First-principles data

Within PBEsol, tetragonal Co2PdGeSi2 (P4/mmm, #123) is found to have a net moment of 0.17 μB/atom. trigonal CoBi2O6 (P-31m, #162) was studied in WC, where its net moment equals 0.35 μB/atom. Fe6Co (R-3m) (at 4.5 GPa) was studied in HSE06, where its net moment equals 2.60 μB/atom. tetragonal Ni8Zn (I4/mmm, #139) was studied in PBEsol, where its net moment equals 0.41 μB/atom. Mn2Cu9Sb (P4/mmm) (at 1.5 GPa) was studied in LDA, where its net moment equals 0.65 μB/atom. tetragonal Pd2PtNi9 (P4/mmm, #123) was studied in r²SCAN+rVV10, where its net moment equals 0.68 μB/atom. Within MS-PBEl, orthorhombic ZrMnIr (Imma, #74) is found to have a net moment of 0.00 μB/atom. Within HSE06, orthorhombic AlCoNiCu (Pmmm, #47) is found to have a net moment of 0.39 μB/atom. Within PBEsol, Magnéli phase V8O15 (under uniaxial strain of +1.5% in the [010] direction) (remark: doubtful: the smearing may have much effect on the result) is found to have a net moment of 0.43 μB/atom. Within LAK, orthorhombic MnCoSi (Pnma, #62) is found to have a net moment of 1.33 μB/atom. trigonal VWS3Se (P3m1, #156) (pressure: 2 GPa) was studied in r²SCAN+D3(BJ)-ATM, where its net moment equals 0.15 μB/atom. MnIn12 (Im-3) (at 1 GPa) was studied in LDA (VWN), where its net moment equals 0.26 μB/atom. Within r²SCAN, orthorhombic CoRuNi2 (Pmm2, #25) (P4mm-ordered) is found to have a net moment of 0.82 μB/atom. Within rVV10, trigonal TiVS2Se2 (P-3m1, #164) (same cell size and shape as HfVS2Se2) is found to have a net moment of 0.17 μB/atom. Within AM05, Ta3Co7FeAl (P3m1) is found to have a net moment of 0.38 μB/atom. Within BEEF-vdW, orthorhombic Co4PtCu (Pmm2, #25) is found to have a net moment of 1.19 μB/atom. monoclinic Ni5Co2Pt4 (Cm, #8) (same cell size and shape as Ni5Co2Cu4) was studied in PBEsol, where its net moment equals 0.66 μB/atom. Within PBEsol, monoclinic MnF3 (C2/c, #15) (spin spiral with a rotation angle of 90°) is found to have a net moment of 0.00 μB/atom. Within MS0, monoclinic C4H12Br4CuN2 (C2/c, #15) (pressure: 6 GPa) is found to have a net moment of 0.04 μB/atom. monoclinic H2MnO2 (C2/m, #12) was studied in LDA, where its net moment equals 0.00 μB/atom.